bare TiN(100), N atom (in C3H10NSi; bonded to H and Si, and to Ti of the surface) of the adsorbed product of the step SiMe3(NHSiMe3) → SiMe3* + NHSiMe3*, coverage 0.86 per nm²; r2SCAN ΔSCF on r2SCAN+rVV10 geometries (remark: its lab check passed, but had no case like this; the program warned about the relaxation's electronic state; the product may have lower forms); initial-state part of the N 1s shift (relative to the substrate's own line) -1.13 eV